Computed values

4H-SiC, Sc dopant on a C site, 4H host, Sc at a hexagonal C site (off-site relaxed, interstitial + vacancy-like), charge +3, 2 unpaired electrons, without free-carrier scattering, 1e20 defects per cm³, averaged over all directions by r2SCAN + T-matrix and Boltzmann transport (remark: this method missed its lab check on dopants that give free carriers; leaves out scattering by the defect's spin or reorientation) → LTC at 300 K with the defect modelled solely by its mass difference ΔM 276 W/m-K